Be2HgSrF8 (C2/m); r2SCAN; minimum Be–F interatomic distance 1.55 Å; minimum Hg–F interatomic distance 2.21 Å; minimum Sr–F interatomic distance 2.46 Å
NiCoB (Fdd2); r2SCAN; minimum Co–B interatomic distance 1.93 Å; minimum Ni–B interatomic distance 2.02 Å
Ga3Y (R-3m); r2SCAN; first-neighbor distance r(Ga–Ga) 2.64 Å; minimum Y–Ga interatomic distance 3.00 Å
AlScZnS4 (Imma); r2SCAN; minimum Zn–S interatomic distance 2.33 Å; minimum Al–S interatomic distance 2.44 Å; minimum Sc–S interatomic distance 2.54 Å
Fe5Ti3As4 (Pm); r2SCAN; minimum Fe–As interatomic distance 2.39 Å; minimum Ti–As interatomic distance 2.58 Å
SnPdNiSc (F-43m); r2SCAN; minimum Ni–Sn interatomic distance 2.77 Å; minimum Sc–Ni interatomic distance 2.77 Å; minimum Sc–Pd interatomic distance 2.77 Å
PtPd3Mn (Cmcm); r2SCAN; minimum Mn–Pd interatomic distance 2.52 Å; minimum Mn–Pt interatomic distance 2.55 Å; first-neighbor distance r(Pd–Pd) 2.68 Å
Ga3InY4 (Pmm2); r2SCAN; first-neighbor distance r(Ga–Ga) 2.62 Å; minimum In–Ga interatomic distance 2.72 Å; minimum Y–Ga interatomic distance 3.06 Å; minimum Y–In interatomic distance 3.11 Å